Computed values

Crystal	System	Method	Remark	Result
amorphous SiO2 with 4.1 OH per nm²	reaction Ru(C6H6)(chd) → Ru(C6H6)* + chd (with further changes of bonds; Ru(C6H6)(chd) = (benzene)(1,3-cyclohexadiene)ruthenium), 1.45 nm² cell	r²SCAN+rVV10	this method missed its lab check on barriers; a lower path may exist; one patch of a glass that a learned potential made; other bonds change too; the products lie above the transition state; the slab has a lower form	activation barrier (from the adsorbed state) 1.69 eV; transition-state energy (relative to the separated reactants) 0.61 eV
Si(111) surface with each topmost Si atom bonded to one H atom	etch step (*Si)GeF3 + HCl(g) → *SiH + GeClF3(g) (HCl breaking the last Ge-Si back bond), simulation box with 1.15 nm² in-plane area	HSE06-D3(BJ)//r²SCAN+rVV10 with a CCSD(T) cluster correction	r2SCAN+rVV10 missed its lab check on barriers; a lower path may exist	activation barrier (from the adsorbed state) 2.43 eV; transition-state energy (relative to the separated reactants) 2.18 eV; reverse barrier (from the adsorbed products) 2.21 eV